First-principles data

Q: What does r2SCAN+U give for Ba2Sr4PbFe4O10Br6 in P-4m2, tetragonal?
A: The bulk modulus is 42 GPa.

Q: What does DFT-r2SCAN give for Zr3O in R-3c, rhombohedral?
A: The bulk modulus is 139 GPa.

Q: What does DFT-r2SCAN give for Ba2Ta2O7 in Cmcm, orthorhombic?
A: The bulk modulus is 109 GPa.

Q: What does DFT-r2SCAN give for Li2Ca8O9 in P-3m1, trigonal?
A: The bulk modulus is 113 GPa.

Task: estimate the DFT-r2SCAN result for In3Se2S2 in Imma, orthorhombic.
Answer: bulk modulus 54 GPa

Task: estimate the r2SCAN+U result for MnPdO4 in P21/c, monoclinic.
Answer: bulk modulus 135 GPa

Q: What does DFT-r2SCAN give for Fe4CoNi in C2/m, monoclinic?
A: The bulk modulus is 187 GPa.

Task: estimate the DFT-r2SCAN result for Gd5Sc3O12 in I212121.
Answer: bulk modulus 151 GPa

Q: What does DFT-r2SCAN give for Mg2TaAlB8 in P6/mmm?
A: The bulk modulus is 194 GPa.

Task: estimate the DFT-r2SCAN result for CoOs2As4P2 in P-1, triclinic.
Answer: bulk modulus 177 GPa

Task: estimate the DFT-r2SCAN result for Mo19Si5 in Pmmm, orthorhombic.
Answer: bulk modulus 263 GPa

Task: estimate the DFT-r2SCAN result for Ca4ZnGa3 in Pmm2, orthorhombic.
Answer: bulk modulus 36 GPa

Task: estimate the DFT-r2SCAN result for perovskite calcium ruthenium trioxide.
Answer: bulk modulus 194 GPa

Q: What does r2SCAN+U give for beta-vanadyl phosphate?
A: The bulk modulus is 51 GPa.

Q: What does DFT-r2SCAN give for LaTa3O9 in Pnma, orthorhombic?
A: The bulk modulus is 189 GPa.

Task: estimate the DFT-r2SCAN result for LiY6Al3S14 in P3.
Answer: bulk modulus 65 GPa